First-principles data

When Sn2SbSe6 [C2/m] is calculated with r²SCAN+rVV10, the volume-normalised absorption cross-section of a small spherical particle in water over 400–700 nm is 4.5 μm²/μm³ and the volume-normalised absorption cross-section of a small spherical particle in water over 700–1350 nm is 4.6 μm²/μm³. When tetragonal Ag4MgLa3 [P4/mmm] is calculated with r2SCAN, the volume-normalised absorption cross-section of a small spherical particle in water over 400–700 nm is 27 μm²/μm³ and the volume-normalised absorption cross-section of a small spherical particle in water over 700–1350 nm is 5.8 μm²/μm³. We ran r2SCAN on Pd4Pt5Sn4 [I4/m] and found that its volume-normalised absorption cross-section of a small spherical particle in water over 400–700 nm is 17 μm²/μm³ and its volume-normalised absorption cross-section of a small spherical particle in water over 700–1350 nm is 4.8 μm²/μm³. We ran r2SCAN on tetragonal VZrGe [P4/nmm] and found that its volume-normalised absorption cross-section of a small spherical particle in water over 400–700 nm is 14 μm²/μm³ and its volume-normalised absorption cross-section of a small spherical particle in water over 700–1350 nm is 4.3 μm²/μm³. When cubic SnAgPt2 [Fm-3m] is calculated with r2SCAN, the volume-normalised absorption cross-section of a small spherical particle in water over 400–700 nm is 26 μm²/μm³ and the volume-normalised absorption cross-section of a small spherical particle in water over 700–1350 nm is 4.9 μm²/μm³. When rhombohedral Ga6Zn2Ag3 [R-3m] is calculated with r2SCAN, the volume-normalised absorption cross-section of a small spherical particle in water over 400–700 nm is 5.2 μm²/μm³ and the volume-normalised absorption cross-section of a small spherical particle in water over 700–1350 nm is 1.7 μm²/μm³. When hexagonal Sn2In3IrSc3 [P-62m] is calculated with r2SCAN, the volume-normalised absorption cross-section of a small spherical particle in water over 400–700 nm is 9.0 μm²/μm³ and the volume-normalised absorption cross-section of a small spherical particle in water over 700–1350 nm is 3.5 μm²/μm³. We ran r2SCAN on YRh2Sb2 [P4/nmm] and found that its volume-normalised absorption cross-section of a small spherical particle in water over 400–700 nm is 19 μm²/μm³ and its volume-normalised absorption cross-section of a small spherical particle in water over 700–1350 nm is 6.8 μm²/μm³. We ran r2SCAN on TaV6W5 [Immm] and found that its volume-normalised absorption cross-section of a small spherical particle in water over 400–700 nm is 11 μm²/μm³ and its volume-normalised absorption cross-section of a small spherical particle in water over 700–1350 nm is 5.2 μm²/μm³. When Y6MgIn [P4/mmm] is calculated with r2SCAN, the volume-normalised absorption cross-section of a small spherical particle in water over 400–700 nm is 26 μm²/μm³ and the volume-normalised absorption cross-section of a small spherical particle in water over 700–1350 nm is 5.7 μm²/μm³. When PdTe [R3m] is calculated with r2SCAN, the volume-normalised absorption cross-section of a small spherical particle in water over 400–700 nm is 23 μm²/μm³ and the volume-normalised absorption cross-section of a small spherical particle in water over 700–1350 nm is 4.6 μm²/μm³. When tetragonal AuPt2Rh [P4/mmm] is calculated with r2SCAN, the volume-normalised absorption cross-section of a small spherical particle in water over 400–700 nm is 12 μm²/μm³ and the volume-normalised absorption cross-section of a small spherical particle in water over 700–1350 nm is 2.6 μm²/μm³. We ran r2SCAN on orthorhombic RuNiMoW [Pmmm] and found that its volume-normalised absorption cross-section of a small spherical particle in water over 400–700 nm is 7.8 μm²/μm³ and its volume-normalised absorption cross-section of a small spherical particle in water over 700–1350 nm is 3.2 μm²/μm³. We ran r2SCAN on iridium and found that its volume-normalised absorption cross-section of a small spherical particle in water over 400–700 nm is 7.0 μm²/μm³ and its volume-normalised absorption cross-section of a small spherical particle in water over 700–1350 nm is 1.9 μm²/μm³. We ran r2SCAN on Sr2MgAl2 [Immm] and found that its volume-normalised absorption cross-section of a small spherical particle in water over 400–700 nm is 26 μm²/μm³ and its volume-normalised absorption cross-section of a small spherical particle in water over 700–1350 nm is 4.9 μm²/μm³. When Sr2Ir3CuGa4 [P-4m2] is calculated with r2SCAN, the volume-normalised absorption cross-section of a small spherical particle in water over 400–700 nm is 19 μm²/μm³ and the volume-normalised absorption cross-section of a small spherical particle in water over 700–1350 nm is 5.2 μm²/μm³.